Simulation summary

[PBEsol] La4RhPd(1 0 1) surface (space group P4/mcc), d_slab = 9.5 Å: computed band-gap energy = 0.0 eV
[r2SCAN+D3(BJ)] SbSeI (space group Pnma), Te at the I position (Te_I), 25% Te doping: unit cell dimension a = 8.920 Å, length of lattice vector b = 4.038 Å, c-axis lattice parameter = 10.55 Å, average of the 2 shortest interatomic distances from the doping site = 2.902 Å, change in cell volume per atom = -1.316 %
[r2SCAN+D3(BJ)] Zr3MoRu2Si3 (space group Cm), neutral Si on the Ru site (Si_Ru), 27-atom simulation cell: density of states within about 0.4 eV of the Fermi energy = 0.364 states/eV per atom
[TPSS] MgSeO4 (space group I-4): computed maximum bandgap in the neighbourhood of the Fermi energy = 4.712 eV, computed gap between the highest occupied and lowest unoccupied levels = 4.712 eV
[r2SCAN] Ni3In2Bi (space group P-6m2): unit cell dimension a = 5.313 Å, c-axis lattice parameter = 4.366 Å
[N12] In3Ga3P4As2 (space group Pmm2), neutral As vacancy (V_As) (next to 2 Ga and 2 In), 24 atoms per supercell, pure elements as reference (remark: doubtful: it includes the strain energy of another functional's geometry): E_form = 2.5 eV
[r2SCAN] beta-cristobalite SiO2 (space group I-42d), Nb at the Si position (Nb_Si), substituted fraction x = 1/16: M_tot per cell = 1 Bohr magnetons
[LDA] ScGa4Al3N8 (space group Cm), neutral O interstitial, 32-atom cell, from the pure elements (remark: doubtful: it includes the strain energy of another functional's geometry): E_form = -0.3 eV
[r2SCAN] MoCo5(10-10) surface (space group P-62m), d_slab = 11.3 Å (remark: doubtful): surface formation energy = 2.6 J m⁻²
[r2SCAN] Ba2MgF6 (space group P-3m1), neutral Li interstitial, 27-atom cell, from the pure elements: E_form = 2.0 eV
[r2SCAN] CoPt4 (space group I4/mmm), neutral Pt vacancy (next to 12 Pt), 25-atom cell: average outward relaxation of the first-neighbor shell around the defect = -0.045 Å, maximum host-atom displacement = 0.060 Å
[PET-MAD-S 1.6 (machine-learned potential)] Mg3ZnAl3 (space group P6_3/m), Sn at the Al position (Sn_Al), substituted fraction x = 1/12: substitutional energy = 0.2 eV
[r2SCAN+D3(BJ)] Sn3PtS4Se4 (space group Pm), neutral S vacancy (V_S) (site 1 of 4), 24 atoms per supercell, pure elements as reference: E_form = 1.8 eV
[HSE06] MgGd3O (space group R-3m), Zn at the Mg position (Zn_Mg), substituted fraction x = 1/6 (remark: doubtful: the result may have an error that comes from the set-up or the analysis): M_tot per cell = 0.009 Bohr magnetons
[PBEsol] Tl2Cu2ZrS4(0 1 0) surface (space group C2/m), d_slab = 7.4 Å: conduction band minimum below the vacuum level = 3.8 eV
[HSE06] WCo4Rh4 (space group Cm): computed band-gap energy = 0.0 eV